Calculated properties

Cd2MgSSe2 (P-3m1, No. 164)
functional: B1WC
calculated minimum vertical band gap: 2.058 eV